First-principles data

Formula & Symmetry & Theory & Result \\
\hline
Ga$_2$Te$_4$Se & C2/m & r2SCAN+D3(BJ) & mean shortest distance from Se to any other atom 2.855 Å; mean shortest distance from Te to any other atom 2.612 Å \\
ordered InSe$_{1.25}$S$_{0.75}$ & Cm & rVV10 & mean shortest distance from Se to any other atom 2.484 Å; mean shortest distance from S to any other atom 2.485 Å \\